Calculated properties

decomposition of adsorbed RuO(C2H5)F3 to adsorbed RuOF3 and adsorbed C2H5 on the Ru(0001) surface
functional: r2SCAN+rVV10//rev-vdW-DF2
remark: the same calculation in rev-vdW-DF2 missed its lab check; further bonds break past the saddle
activation energy from the adsorbed reactant: 0.60 eV

W-for-Hf substitution in a freestanding 1T-phase HfS2 monolayer
functional: r2SCAN+rVV10
preferred charge state when the Fermi level lies at the middle of the band gap: 0.00 e

gas-phase reaction e + Ta(NH2) → Ta⁺ + NH2 + 2e
functional: ωB97M-V//ωB97X-D3(BJ)
remark: not checked against measurements; an atom's spin-orbit lowering may be too small
Eth (thermochemical, 0 K): 11.57 eV

gas-phase reaction Al(hfac)I2 → Al(hfac)I + I, hfac: hexafluoroacetylacetonate
functional: r2SCAN-D4//PBE0-D3(BJ)
remark: not checked against measurements
reaction enthalpy ΔrH at T = 298 K: 274.3 kJ/mol